a polar o-phase (Pca21) Hf0.5Zr0.5O2 (101) film with 8 layers of metal ions and vacuum on both sides (polar axis c, Hf and Zr in alternate planes, bare) was studied in r2SCAN+rVV10 (remark: not checked against measurements), where its mean bond length of O bound to 2 cations (at the polarization's positive face) equals 2.01 Å, its mean Bader charge of O bound to 2 cations (at the polarization's positive face) equals -1.25 e, its mean bond length of O bound to 3 cations (at the polarization's positive face) equals 2.14 Å and its mean Bader charge of O bound to 3 cations (at the polarization's positive face) equals -1.32 e.
Within r2SCAN+rVV10, an unsupported (-111) nanosheet comprising 5 cationic layers of m-ZrO2 (P21/c) (1×2 cell, bare) (remark: not checked against measurements) is found to have a mean bond length of O bound to 2 cations (at the surface) of 1.98 Å, a mean Bader charge of O bound to 2 cations (at the surface) of -1.21 e, a mean bond length of O bound to 3 cations (at the surface) of 2.15 Å, a mean Bader charge of O bound to 3 cations (at the surface) of -1.34 e, a mean bond length of O bound to 4 cations (at the surface) of 2.20 Å and a mean Bader charge of O bound to 4 cations (at the surface) of -1.37 e.
Within r2SCAN+rVV10, a vacuum-separated HfO2 (112) slab containing 8 cation planes and constructed from the tetragonal structure (space group P42/nmc) (indexed on a 3.6 × 3.6 × 5.2 Å cell, at -3% biaxial strain, bare) (remark: not checked against measurements; it may have no barrier to the lower form; only metastable) is found to have a mean bond length of O bound to 2 cations (at the surface) of 2.04 Å, a mean Bader charge of O bound to 2 cations (at the surface) of -1.26 e, a mean bond length of O bound to 3 cations (at the surface) of 2.12 Å and a mean Bader charge of O bound to 3 cations (at the surface) of -1.30 e.